Computed values

Cu3CrTe3S [R3m] | DFT (r2SCAN) | S NQCC (absolute value): 2.25 MHz | frequency of the uppermost S NQR line: 1.12 MHz